{"compound": "nickel", "space_group": "Fm-3m", "system": "in shear on (001) along [110], other stresses relaxed", "method": "PBEsol", "length of the most stretched Ni–Ni bond at 0% shear strain [Å]": 2.450, "length of the most stretched Ni–Ni bond at 1.4% shear strain [Å]": 2.463, "length of the most stretched Ni–Ni bond at 3.5% shear strain [Å]": 2.484, "length of the most stretched Ni–Ni bond at 7% shear strain [Å]": 2.522, "length of the most stretched Ni–Ni bond at 10.5% shear strain [Å]": 2.565, "length of the most stretched Ni–Ni bond at 14% shear strain [Å]": 2.610}